{"compound": "La12Ni6Si", "space_group": "Im-3", "method": "r2SCAN", "interstitial electron count per f.u.": 0.42}
{"compound": "La2Rh4SnGe3", "space_group": "P-4m2", "method": "r2SCAN", "Vzz(La) [×10²¹ V/m²]": 5.84, "lanthanum electric field gradient (EFG) asymmetry parameter": 0.26, "La quadrupolar coupling constant CQ (absolute value) [MHz]": 29.1, "highest-frequency La NQR line [MHz]": 6.19, "Vzz(Sn) [×10²¹ V/m²]": -14.2, "tin electric field gradient (EFG) asymmetry parameter": 0.00}
{"compound": "Sr4FeOsO8", "space_group": "Cmmm", "method": "HSE06", "calculated lowest direct bandgap [eV]": 2.39}
{"compound": "Y2TiRh2", "space_group": "C2/c", "method": "r2SCAN", "Ti–Rh nearest-neighbor distance [Å]": 2.46, "Y–Rh nearest-neighbor distance [Å]": 2.95}
{"compound": "Mg5FeCl12", "space_group": "C2/m", "method": "r2SCAN+U+rVV10", "local magnetic moment on Fe [Bohr magnetons]": 3.62}
{"compound": "Ta2NbMo5", "space_group": "I4/mmm", "method": "r2SCAN", "calculated energy band gap [eV]": 0.00}
{"compound": "Tl2Y2HfSe6", "space_group": "C2/m", "method": "r2SCAN+rVV10", "average Bader charge of Tl [e]": 0.61, "average Bader charge of Y [e]": 1.95, "average Bader charge of Hf [e]": 2.12, "average Bader charge of Se [e]": -1.20}
{"compound": "Sr3CeNp2N6", "space_group": "C2/m", "method": "r2SCAN", "hull distance [meV per atom]": 3, "atomization energy per atom [eV atom⁻¹]": 5.29, "volumetric mass density [g/cc]": 7.87, "heat of formation with spin-orbit effects included [eV atom⁻¹]": -1.395}